Simulation summary

1. aqueous cleavage of the Si-C bond of Si(OH)2F-CH2SiH3 (a cluster model of SiC or SiCO) by HF with H3O⁺, with 3 extra waters treated explicitly, 1 mol L⁻¹ preassembled etchant, via an associative path other than the lowest path identified: PBE0-D3(BJ)/SMD//B3LYP-D4 (remark: this method missed its lab check) Gibbs energy barrier at 25 °C (largest rise from the reactants or any minimum reached first) 153.4 kJ/mol
2. amorphous Ga-Zn oxide (Ga:Zn = 1:1), Ga atom (bonded to 4 O; 3.76 Å from the defect) at interstitial H (charge -1; as a hydroxyl; nearest metals Zn at 2.5 Å, Ga at 2.6 Å, Ga at 2.6 Å, Zn at 2.7 Å and Zn at 2.9 Å): LAK on r2SCAN geometries (remark: such values missed their lab check; a learned potential made the glass; metals trap two of the electrons) quadrupole coupling C_Q of ⁷¹Ga -16.1 MHz
3. step HCOOH* → CHOH* + O* on DMBD-precovered Ru(10-15) (1.2 DMBD/nm²), 1.69 nm² cell, dmbd: 2,3-dimethylbutadiene: harmonic transition-state theory on RPBE//rev-vdW-DF2 log10 of the backward rate constant in s⁻¹ (300 °C, per site at unit coverages) -0.3
4. pristine W(110) after an uptake of 3.5 F atoms nm⁻², recoil ejection of WF from the surface, outward-normal kick to the whole WF group incl. shared ligands, 10 W-W and 1 F-W bonds to the surface, W 1.57 Å below the highest atom, 0.85 nm² cell, 0 K, single trajectory at 11.69 eV recoil: r2SCAN molecular dynamics largest displacement in the slab (as the WF comes clear) 1.23 Å